Calculated properties

We ran ωB97M-V//r2SCAN+rVV10 on (3-aminopropyl)triethoxysilane adsorbed on α-cristobalite SiO2(101) with 4.9 single silanols per nm² (coverage 0.61 per nm², intact) (remark: the same calculation in r2SCAN+rVV10 missed its lab check) and found that its adsorbate binding energy E_b (more negative = stronger binding) is -1.54 eV.